First-principles data

TaPtS$_{2}$Se$_{2}$ in Cm, ultrathin sheet, layer count 2; rVV10; density of states within about 0.2 eV of the Fermi level 0.623 states/eV per atom
Si3Ge2Sn in P1, neutral Ge vacancy (next to 2 Ge and 2 Si), 48-atom cell; r2SCAN (remark: doubtful: a label or description may not fit the structure that was computed); mean outward shift of the defect site's first shell of neighbours -0.573 Å
CaSn$_{2}$Te$_{3}$ in Immm, (001) surface, 13.4 Å thick film; r2SCAN+SOC; ionization potential 4.82 eV
Sr$_{2}$Cu$_{2}$CoO$_{2}$Se$_{2}$ in I4/mmm, Cu-site Mg (Mg$_{\mathrm{Cu}}$), 1 out of 8; HSE06; net spin moment of the cell 11 μB; largest spin moment on one atom 2.593 μB
ScPt$_{2}$Zn in I-4m2; PBEsol; lowest optical phonon at the zone centre (negative if imaginary) 98.96 cm⁻¹
FeCo2 in P4/mmm, neutral Co vacancy (next to 4 Co and 4 Fe), 24-atom cell; r2SCAN; density of states within about 0.4 eV of the Fermi level 0.581 states/eV per atom; spin polarisation near the Fermi level -54.96 %; net spin moment of the cell 51.18 μB; largest spin moment on one atom 3.093 μB
LaScP in I4/mmm; r2SCAN; lattice constant a 4.239 Å; lattice constant c 15.82 Å; density 5.021 g/cm³; mean distance to the nearest neighbour 2.918 Å; shortest distance between two atoms 2.803 Å
IrBiP in P2$_{1}$/c, (001) surface, 8.8 Å thick film; r2SCAN; surface energy 1.16 J/m²
PdNi5 in P-62m, (10-10) surface, 11.3 Å film; PBEsol; mean distance to the nearest neighbour 2.416 Å; distance between the film's outermost nuclei 9.837 Å; shortest distance between two atoms 2.337 Å
Sn$_{3}$Ge$_{5}$Se$_{5}$Te$_{3}$ in Cm, neutral Se vacancy (V$_{\mathrm{Se}}$) (site 1 of 4), 32-atom host supercell; DD-RSH-CAM; calculated widest gap near the Fermi level 0.643 eV; calculated gap between filled and empty levels 0.643 eV
Ba$_{4}$SbSe$_{2}$Br in I4/mmm, neutral Br vacancy (V$_{\mathrm{Br}}$), 32-site supercell, all Δμ = 0 relative to the elemental phases; PBEsol; defect formation energy 4.18 eV
FeCo$_{5}$ in P-62m, Fe-site Mn (Mn$_{\mathrm{Fe}}$), 1 out of 6; PET-OMat-S (machine-learned potential); substitution energy 0.22 eV
ferroelectric orthorhombic ZrO$_{2}$, O-site H (H$_{\mathrm{O}}$) (4-fold site), doped with 6.25% hydrogen; r2SCAN; calculated widest gap near the Fermi level 3.315 eV; calculated gap between filled and empty levels 0.323 eV [measured: ZrO2 (phase not stated): band gap = 5.8 eV (gate oxide)]
LiSrBO$_{3}$ in P2$_{1}$/c, Sr-site K (K$_{\mathrm{Sr}}$), 1 out of 4; AM05; net spin moment of the cell 0.971 μB; largest spin moment on one atom 0.131 μB
Bi$_{4}$Se$_{3}$SCl$_{4}$ in Pm; rev-vdW-DF2 (remark: doubtful: the cell and its end members may not have kept one structure); energy of mixing from BiSCl and BiSeCl in the Pnma structure 3.378 meV/atom
Ba$_{2}$AuO$_{2}$Cl in R-3m, neutral Au vacancy (V$_{\mathrm{Au}}$), 42-site supercell, all Δμ = 0 relative to the elemental phases; LDA (remark: doubtful: it includes the strain energy of another functional's geometry); defect formation energy 1.85 eV